Relaxed structures from a DFT study of interstitial Na at the perfect basal screw dislocation in GaN (P63mc)

They can include metastable forms and reference structures, such as a clean host or a free molecule. Learned potentials proposed many of the starting structures, and made any amorphous part.

The defect in the dipole's cell (Ga288N288Na, net moment 1 μB), relaxed in r2SCAN:
577
Lattice="16.6421 -15.5336 1.5917 16.5744 15.5336 -1.592 0 0 12.7345" pbc="T T T"
N 23.284 7.374 -0.744
Ga 10.364 8.08 -0.614
N 12.205 7.452 -0.465
Ga 21.448 8.061 -0.535
N 21.443 10.023 -0.508
Ga 12.21 10.663 -0.479
N 21.433 4.83 -0.41
Ga 12.217 5.502 -0.404
N 17.735 7.457 -0.406
Ga 15.896 8.09 -0.393
N 15.899 10.04 -0.4
Ga 17.739 10.675 -0.399
N 15.896 4.866 -0.298
Ga 17.734 5.506 -0.308
N 17.735 12.626 -0.329
Ga 15.897 13.262 -0.303
N 12.197 2.267 -0.166
N 17.672 2.268 -0.069
Ga 15.859 2.916 -0.11
Ga 21.301 2.872 -0.091
N 15.901 -0.322 0.167
Ga 12.233 0.321 0.194
Ga 17.729 0.32 0.164
N 22.917 2.061 0.194
N 3.867 2.271 0.202
Ga 29.761 2.911 0.151
Ga 15.919 -2.269 0.318
N 21.357 -0.412 0.289
N 26.03 2.23 0.281
N 12.243 -2.912 0.391
N 17.754 -2.915 0.357
N 10.423 -0.32 0.381
Ga 10.41 -2.264 0.528
Ga 21.418 -2.326 0.47
Ga 23.167 0.239 0.516
N 10.407 -5.491 0.634
Ga 7.611 2.903 0.564
N 7.614 4.852 0.618
Ga 26.054 5.48 0.573
Ga 23.303 -4.86 0.689
N 23.282 -2.909 0.691
Ga 24.201 8.062 0.828
Ga 6.701 -4.852 0.917
N 24.229 4.822 0.942
N 27.01 -5.502 0.956
N 6.69 -2.897 0.953
Ga 9.443 5.49 0.976
N 9.431 7.442 0.965
Ga 27.02 -2.295 1.087
N 20.503 7.445 1.075
Ga 13.133 8.086 1.135
N 13.137 10.034 1.119
Ga 20.507 10.669 1.099
N 28.856 -2.924 1.207
Ga 4.855 -2.273 1.166
N 13.141 4.862 1.212
Ga 20.502 5.492 1.186
N 14.972 7.455 1.2
Ga 18.663 8.087 1.175
N 18.666 10.039 1.182
Ga 14.975 10.673 1.194
N 27.048 -0.351 1.254
Ga 6.645 0.35 1.309
N 9.391 2.251 1.254
Ga 24.113 2.893 1.28
N 18.654 4.869 1.29
Ga 14.976 5.505 1.28
N 14.977 12.622 1.274
Ga 18.661 13.262 1.269
N 4.839 -0.323 1.383
N 32.542 -0.322 1.44
Ga 28.858 0.313 1.404
Ga 13.12 2.915 1.42
Ga 1.155 0.323 1.469
N 14.945 2.273 1.5
N 20.349 2.254 1.544
Ga 18.574 2.917 1.513
N 15.016 -13.267 1.698
Ga 18.69 -12.615 1.739
Ga 14.985 0.323 1.741
N 28.831 2.262 1.729
N 13.161 -0.32 1.803
N 18.64 -0.334 1.788
Ga 20.463 0.321 1.822
Ga 4.799 2.924 1.835
Ga 26.999 2.909 1.849
N 13.191 -10.675 1.944
N 18.705 -10.666 1.902
Ga 15.025 -10.03 1.897
N 15 -2.909 1.924
Ga 18.673 -2.277 1.945
Ga 20.539 -10.025 2
N 15.013 -8.081 1.982
Ga 13.176 -7.441 2.037
Ga 18.695 -7.445 2.012
N 18.69 -5.499 2.014
Ga 15.009 -4.856 1.995
Ga 13.165 -2.267 1.96
Ga 9.442 0.323 1.964
N 6.591 2.24 2.025
N 20.535 -8.078 2.108
N 13.171 -5.494 2.063
Ga 20.53 -4.872 2.105
N 20.507 -2.929 2.073
N 27.013 4.855 2.117
N 9.471 -8.097 2.192
Ga 9.469 -4.853 2.236
N 9.46 -2.903 2.158
N 24.278 -0.346 2.158
Ga 6.665 5.487 2.201
Ga 24.234 -7.454 2.319
N 24.238 -5.5 2.301
Ga 24.24 -2.283 2.301
N 7.634 -5.509 2.479
Ga 26.078 -4.872 2.54
Ga 7.639 -2.254 2.534
Ga 23.261 5.504 2.532
N 23.269 7.45 2.455
N 26.07 -2.925 2.635
N 10.386 4.853 2.609
Ga 10.365 8.08 2.572
N 12.206 7.452 2.721
Ga 21.428 8.089 2.651
N 21.436 10.041 2.677
Ga 12.209 10.667 2.704
N 3.923 -2.91 2.755
Ga 29.782 -2.277 2.821
N 7.684 -0.312 2.751
Ga 26.048 0.316 2.825
Ga 10.372 2.91 2.847
N 21.433 4.864 2.782
Ga 12.217 5.502 2.781
N 17.735 7.459 2.777
Ga 15.895 8.091 2.791
N 15.899 10.041 2.784
Ga 17.739 10.676 2.782
N 15.896 4.867 2.887
Ga 17.733 5.509 2.876
N 17.736 12.627 2.854
Ga 15.898 13.262 2.881
N 2.082 -0.321 3.036
N 29.799 -0.327 2.973
Ga 3.905 0.337 3.022
Ga 31.623 0.319 3.049
N 23.16 2.222 2.97
N 12.195 2.268 3.022
Ga 21.365 2.904 3.032
N 17.676 2.272 3.129
Ga 15.862 2.918 3.082
N 17.772 -13.264 3.306
Ga 15.947 -12.619 3.3
Ga 29.786 2.919 3.311
N 15.905 -0.32 3.354
Ga 12.232 0.323 3.379
Ga 17.732 0.326 3.351
N 3.868 2.271 3.385
N 26.015 2.271 3.443
N 15.95 -10.67 3.472
Ga 17.784 -10.026 3.499
N 17.756 -2.908 3.545
Ga 15.92 -2.267 3.503
N 21.432 -0.328 3.464
N 21.468 -10.66 3.592
Ga 12.266 -10.025 3.557
N 12.246 -8.076 3.633
N 17.775 -8.078 3.596
Ga 15.937 -7.439 3.574
N 15.931 -5.492 3.588
Ga 17.77 -4.855 3.598
N 12.242 -2.91 3.575
N 10.422 -0.318 3.564
Ga 23.246 0.338 3.607
Ga 21.466 -7.447 3.716
N 21.468 -5.497 3.71
Ga 12.245 -4.855 3.658
Ga 10.41 -2.26 3.708
Ga 21.45 -2.275 3.651
Ga 7.61 2.904 3.749
Ga 26.073 5.526 3.743
Ga 10.405 -7.438 3.766
N 10.406 -5.489 3.811
N 7.614 4.853 3.802
N 23.303 -8.094 3.889
Ga 23.305 -4.855 3.875
N 23.29 -2.903 3.877
Ga 24.21 8.121 4.01
N 27.012 -5.503 4.143
Ga 6.7 -4.847 4.092
N 6.689 -2.893 4.132
N 24.244 4.891 4.108
N 9.431 7.443 4.15
Ga 24.262 2.949 4.246
Ga 9.443 5.491 4.16
Ga 4.854 -2.272 4.346
Ga 27.02 -2.273 4.254
N 20.495 7.462 4.261
Ga 13.132 8.089 4.319
N 13.136 10.038 4.302
Ga 20.501 10.685 4.283
N 28.854 -2.917 4.388
N 27.049 -0.322 4.389
N 9.389 2.252 4.44
N 13.143 4.864 4.397
Ga 20.491 5.511 4.371
N 14.972 7.457 4.385
Ga 18.656 8.095 4.36
N 18.662 10.046 4.367
Ga 14.975 10.675 4.378
Ga 6.644 0.351 4.493
N 18.659 4.87 4.473
Ga 14.978 5.506 4.466
N 14.975 12.625 4.458
Ga 18.658 13.267 4.454
N 4.839 -0.322 4.566
N 32.544 -0.321 4.626
Ga 28.869 0.316 4.571
Ga 13.123 2.917 4.607
Ga 1.157 0.325 4.653
N 14.949 2.274 4.688
N 20.456 2.28 4.684
Ga 18.633 2.917 4.678
N 15.034 -13.266 4.873
Ga 18.691 -12.614 4.92
Ga 14.987 0.326 4.926
N 28.882 2.265 4.886
N 13.163 -0.317 4.987
N 18.676 -0.316 4.964
Ga 20.504 0.342 5.008
Ga 4.798 2.925 5.019
Ga 27.087 2.943 4.973
N 13.203 -10.667 5.118
N 18.706 -10.665 5.084
Ga 15.034 -10.024 5.075
N 15.001 -2.905 5.108
Ga 13.166 -2.264 5.142
Ga 18.686 -2.265 5.126
Ga 9.441 0.324 5.148
Ga 20.54 -10.023 5.182
N 15.017 -8.076 5.164
Ga 13.18 -7.433 5.215
Ga 18.699 -7.438 5.195
N 13.173 -5.488 5.244
N 18.698 -5.489 5.197
Ga 15.011 -4.852 5.177
N 20.525 -2.9 5.245
N 6.589 2.241 5.209
N 20.535 -8.077 5.29
Ga 20.538 -4.852 5.283
N 9.463 -2.89 5.339
N 24.293 -0.3 5.31
N 27.038 4.886 5.276
N 9.473 -8.06 5.374
Ga 9.477 -4.835 5.414
Ga 6.665 5.489 5.384
Ga 24.236 -7.449 5.503
N 24.242 -5.495 5.484
Ga 24.244 -2.249 5.472
N 23.26 7.521 5.617
N 7.64 -5.468 5.662
Ga 26.079 -4.856 5.719
Ga 7.638 -2.251 5.716
Ga 23.248 5.589 5.657
N 26.072 -2.904 5.809
N 10.386 4.854 5.792
Ga 10.363 8.086 5.755
Ga 21.416 8.118 5.834
N 3.921 -2.899 5.938
N 7.684 -0.309 5.935
N 12.204 7.454 5.904
N 21.43 10.064 5.862
Ga 12.207 10.672 5.888
Ga 29.779 -2.274 6.004
Ga 26.083 0.33 5.967
N 23.208 2.252 6
Ga 10.372 2.911 6.031
N 21.443 4.899 5.961
Ga 12.217 5.504 5.964
N 17.735 7.459 5.962
Ga 15.895 8.092 5.976
N 15.898 10.043 5.968
Ga 17.737 10.681 5.968
N 17.734 12.631 6.039
N 15.903 4.867 6.071
Ga 17.739 5.508 6.06
Ga 15.895 13.264 6.066
N 2.079 -0.317 6.222
N 29.791 -0.324 6.154
Ga 3.904 0.338 6.207
Ga 31.62 0.32 6.232
N 12.194 2.269 6.205
Ga 21.418 2.947 6.215
N 17.717 2.277 6.294
Ga 15.888 2.917 6.258
N 17.775 -13.263 6.488
Ga 15.951 -12.617 6.482
N 15.918 -0.314 6.532
Ga 17.749 0.329 6.528
N 26.157 2.277 6.527
Ga 29.797 2.921 6.495
N 21.464 -0.302 6.647
Ga 12.233 0.324 6.563
N 3.866 2.273 6.569
N 15.952 -10.668 6.654
Ga 12.29 -10.008 6.731
Ga 17.785 -10.024 6.681
N 17.761 -2.902 6.721
Ga 15.925 -2.263 6.684
N 10.422 -0.315 6.749
N 21.467 -10.659 6.776
N 12.257 -8.062 6.813
N 17.776 -8.077 6.776
Ga 15.939 -7.437 6.757
N 15.934 -5.489 6.77
Ga 17.772 -4.851 6.779
Ga 12.252 -4.846 6.842
N 12.245 -2.903 6.759
Ga 21.462 -2.259 6.834
Ga 23.28 0.385 6.779
Ga 10.422 -7.407 6.942
Ga 21.468 -7.444 6.896
N 21.472 -5.494 6.885
Ga 10.411 -2.256 6.893
Ga 7.609 2.905 6.932
Ga 26.123 5.588 6.903
N 10.412 -5.466 6.991
N 23.299 -2.889 7.049
Ga 24.475 3.124 7.028
N 7.614 4.853 6.985
N 23.303 -8.092 7.072
Ga 23.307 -4.846 7.053
N 24.268 5.055 7.178
Ga 24.216 8.123 7.193
N 27.009 -5.495 7.324
Ga 6.699 -4.834 7.281
N 6.689 -2.883 7.318
Ga 9.442 5.493 7.343
N 9.429 7.445 7.332
Ga 27.015 -2.264 7.435
N 20.498 7.468 7.445
Ga 4.852 -2.267 7.531
Ga 13.132 8.09 7.502
Ga 18.657 8.096 7.545
N 13.134 10.039 7.485
Ga 20.499 10.691 7.471
N 28.849 -2.911 7.572
N 27.034 -0.312 7.571
N 9.388 2.253 7.623
N 13.144 4.864 7.579
Ga 14.979 5.505 7.647
Ga 20.5 5.515 7.562
N 14.972 7.456 7.568
N 18.662 10.047 7.551
Ga 14.973 10.676 7.562
N 14.971 12.626 7.643
Ga 18.656 13.269 7.639
Ga 6.644 0.351 7.677
N 18.667 4.871 7.657
N 4.838 -0.318 7.75
N 32.538 -0.319 7.812
Ga 1.152 0.327 7.838
Ga 28.863 0.313 7.756
Ga 13.129 2.917 7.785
N 14.957 2.274 7.858
N 20.491 2.284 7.86
Ga 18.655 2.917 7.859
N 15.04 -13.265 8.057
Ga 18.689 -12.614 8.106
N 18.68 -0.316 8.142
Ga 14.992 0.326 8.104
N 28.897 2.26 8.072
N 13.167 -0.315 8.168
Ga 20.511 0.337 8.192
Ga 4.797 2.925 8.203
Ga 27.105 2.917 8.168
N 13.205 -10.665 8.3
N 18.704 -10.664 8.269
Ga 15.037 -10.024 8.26
N 15.018 -8.076 8.347
N 15.004 -2.904 8.288
Ga 13.169 -2.261 8.326
Ga 18.688 -2.267 8.306
Ga 9.441 0.324 8.333
Ga 20.539 -10.023 8.366
Ga 13.183 -7.43 8.402
Ga 18.697 -7.442 8.378
N 13.174 -5.485 8.429
N 18.695 -5.495 8.378
Ga 15.013 -4.851 8.361
N 20.521 -2.919 8.408
N 6.589 2.241 8.392
N 27.031 4.87 8.449
N 20.536 -8.076 8.471
Ga 20.535 -4.864 8.457
N 9.464 -2.889 8.524
N 24.265 -0.284 8.506
N 9.497 -8.015 8.552
Ga 9.479 -4.835 8.602
Ga 6.665 5.488 8.567
Ga 24.235 -7.447 8.685
N 24.24 -5.491 8.665
Ga 24.236 -2.247 8.652
N 7.641 -5.464 8.848
Ga 23.255 5.588 8.841
N 23.265 7.51 8.804
Ga 26.076 -4.852 8.902
Ga 7.638 -2.251 8.903
Ga 10.363 8.086 8.937
N 26.066 -2.897 8.991
N 10.387 4.854 8.974
Ga 21.419 8.113 9.019
N 21.432 10.059 9.045
N 3.919 -2.894 9.125
N 7.683 -0.309 9.121
N 21.453 4.873 9.142
Ga 12.217 5.503 9.146
N 12.203 7.454 9.086
N 17.736 7.458 9.145
Ga 12.206 10.67 9.072
Ga 29.774 -2.273 9.19
Ga 26.061 0.313 9.165
Ga 10.374 2.911 9.212
Ga 17.739 5.506 9.243
Ga 15.896 8.091 9.159
N 15.898 10.042 9.152
Ga 17.738 10.679 9.153
N 17.734 12.629 9.223
Ga 15.895 13.263 9.249
N 29.78 -0.323 9.345
N 15.902 4.866 9.252
N 2.077 -0.316 9.406
Ga 3.903 0.337 9.391
Ga 31.61 0.319 9.42
N 12.197 2.268 9.384
Ga 15.883 2.916 9.433
Ga 24.461 3.169 9.386
N 17.708 2.272 9.462
Ga 21.359 2.91 9.482
N 17.77 -13.262 9.676
Ga 15.944 -12.62 9.673
N 15.915 -0.317 9.713
Ga 12.234 0.323 9.745
Ga 17.747 0.324 9.708
N 23.013 2.113 9.743
N 26.143 2.249 9.743
Ga 29.775 2.915 9.701
N 15.947 -10.67 9.843
N 21.383 -0.384 9.837
N 3.865 2.272 9.754
Ga 12.288 -10.016 9.918
Ga 17.782 -10.028 9.867
Ga 15.937 -7.44 9.942
N 12.245 -2.905 9.942
N 17.76 -2.91 9.899
Ga 15.925 -2.266 9.866
N 10.423 -0.317 9.933
N 21.466 -10.659 9.959
N 12.257 -8.068 9.999
N 17.773 -8.081 9.96
N 15.931 -5.492 9.954
Ga 17.771 -4.858 9.961
Ga 12.253 -4.847 10.029
Ga 21.429 -2.311 10.02
Ga 23.187 0.257 10.004
Ga 10.425 -7.408 10.14
Ga 21.467 -7.448 10.079
N 21.469 -5.498 10.067
Ga 10.411 -2.26 10.079
Ga 7.61 2.903 10.115
Ga 26.104 5.541 10.098
N 10.412 -5.468 10.183
Ga 23.306 -4.848 10.238
N 23.291 -2.89 10.235
N 7.614 4.852 10.168
N 23.303 -8.093 10.254
N 24.284 4.877 10.333
Ga 24.211 8.083 10.397
N 27.007 -5.495 10.506
Ga 6.702 -4.844 10.47
N 6.69 -2.89 10.505
Ga 9.443 5.491 10.526
N 9.43 7.443 10.514
Ga 27.009 -2.272 10.626
N 20.501 7.452 10.626
Ga 4.854 -2.272 10.718
Ga 20.504 5.499 10.743
Ga 13.133 8.087 10.684
Ga 18.662 8.09 10.73
N 13.135 10.036 10.667
N 18.665 10.042 10.735
Ga 14.974 10.674 10.745
Ga 20.505 10.676 10.66
N 28.846 -2.915 10.757
N 27.019 -0.322 10.774
N 9.39 2.252 10.805
N 13.143 4.863 10.762
N 18.659 4.867 10.841
Ga 14.978 5.504 10.83
N 14.972 7.455 10.751
N 14.972 12.624 10.826
Ga 18.659 13.263 10.822
N 4.838 -0.321 10.935
Ga 6.644 0.35 10.861
Ga 28.844 0.316 10.947
N 32.536 -0.32 10.995
Ga 1.15 0.325 11.022
N 14.953 2.272 11.038
Ga 13.126 2.915 10.966
N 20.377 2.243 11.075
Ga 18.594 2.913 11.057
N 15.025 -13.266 11.25
Ga 18.687 -12.615 11.292
N 18.643 -0.336 11.333
Ga 14.99 0.324 11.286
N 28.839 2.265 11.275
Ga 15.029 -10.029 11.448
N 13.165 -0.318 11.352
Ga 20.473 0.305 11.385
Ga 4.798 2.924 11.386
Ga 27.025 2.92 11.428
N 13.192 -10.671 11.494
N 18.703 -10.665 11.454
Ga 20.538 -10.025 11.55
N 15.015 -8.08 11.532
Ga 15.011 -4.855 11.546
N 15.003 -2.908 11.471
Ga 13.168 -2.265 11.511
Ga 18.674 -2.28 11.493
Ga 9.442 0.323 11.516
Na 24.426 2.125 11.498
Ga 13.179 -7.438 11.59
Ga 18.693 -7.449 11.562
N 13.172 -5.492 11.615
N 18.686 -5.504 11.563
Ga 20.527 -4.884 11.646
N 20.502 -2.948 11.602
N 6.591 2.24 11.576
N 9.489 -8.055 11.736
N 20.535 -8.078 11.655
N 9.461 -2.899 11.71
N 24.26 -0.309 11.739
N 27.005 4.86 11.662
N 24.238 -5.497 11.849
Ga 9.474 -4.848 11.792
Ga 6.665 5.486 11.75
Ga 24.234 -7.451 11.869
Ga 24.232 -2.26 11.854
N 7.637 -5.494 12.038
Ga 23.289 5.38 12.04
Ga 26.075 -4.86 12.088
Ga 7.638 -2.254 12.087
N 26.067 -2.909 12.184
N 10.386 4.853 12.158
N 3.922 -2.906 12.311
N 7.683 -0.312 12.304
Ga 29.775 -2.274 12.373
Ga 26.088 0.259 12.424
Ga 10.374 2.91 12.395
N 29.779 -0.323 12.527
N 2.08 -0.32 12.587
Ga 3.904 0.336 12.574
Ga 31.61 0.318 12.602
N 17.767 -13.263 12.86
Ga 15.94 -12.621 12.859
N 15.945 -10.672 13.027
N 21.467 -10.66 13.143
Ga 12.269 -10.027 13.113
Ga 17.78 -10.03 13.052
N 17.772 -8.083 13.147
Ga 15.935 -7.443 13.127
N 15.929 -5.496 13.14
Ga 17.768 -4.862 13.148
N 12.249 -8.079 13.185
Ga 12.246 -4.857 13.212
Ga 21.465 -7.451 13.266
Ga 10.41 -7.439 13.33
N 21.464 -5.502 13.259
N 23.303 -8.095 13.438
